First-principles data

PBEsol predicts that Ba$_2$LiScO$_4$ in P4/mmm, #123 ((001) plane strained biaxially by +1%) has a directionally averaged hole effective mass (harmonic mean) of 0.947 m0, a strain energy E$_s$ of 1.922 meV/atom and a direction-averaged in-plane stress σ$_{ip}$ (positive for tension) of 1.994 GPa.

PBEsol+D3(BJ) predicts that MgCdHgSe$_3$ in P3m1, #156 ((11$\bar{2}$0) plane strained biaxially by +1.6%) (remark: doubtful: the gap is so narrow that the bands may be inverted) has a directionally averaged hole effective mass (harmonic mean) of 0.124 m0.

LDA gives monoclinic FO2RbS in P2_1/m a directionally averaged hole effective mass (harmonic mean) of 3.679 m0.

r2SCAN gives defect chalcopyrite zinc thiogallate (under uniaxial strain of -0.5% in the [100] direction) a directionally averaged hole effective mass (harmonic mean) of 0.489 m0, a strain energy E$_s$ of 0.107 meV/atom and a uniaxial stress (+ tensile, − compressive) of -0.247 GPa.

r2SCAN+rVV10 gives TaVO$_5$ in P2/m, #10 (remark: doubtful) a directionally averaged hole effective mass (harmonic mean) of 2.249 m0.

LDA predicts that Al2PAs in R3m has a directionally averaged hole effective mass (harmonic mean) of 0.277 m0.

PBEsol gives Cd4TeS3 in P-43m (+1.6% uniaxial strain along [111]) a directionally averaged hole effective mass (harmonic mean) of 0.203 m0, a strain energy E$_s$ of 1.220 meV/atom and a uniaxial stress (+ tensile, − compressive) of 1.006 GPa.

LDA gives α-lead monoxide ((001) plane strained biaxially by +0.75%) (remark: doubtful) a directionally averaged hole effective mass (harmonic mean) of 2.462 m0.

rev-vdW-DF2 gives ordered NaBr$_{0.75}$Cl$_{0.25}$ in Pm$\bar{3}$m, #221 (under 0.5 GPa pressure) a directionally averaged hole effective mass (harmonic mean) of 1.008 m0.

rev-vdW-DF2 gives MoSeTe in P-6m2 (remark: doubtful) a directionally averaged hole effective mass (harmonic mean) of 0.914 m0.

PBEsol gives cadmium pyroantimonate (Cd$_2$Sb$_2$O$_7$) in Fd$\bar{3}$m, #227 (under uniaxial strain of +2% in the [001] direction) (remark: doubtful: the differences between the cells may be largely numerical noise or rounding) a directionally averaged hole effective mass (harmonic mean) of 2.696 m0.

r2SCAN predicts that SnPbHf$_2$O$_6$ in Amm2, #38 has a directionally averaged hole effective mass (harmonic mean) of 0.620 m0.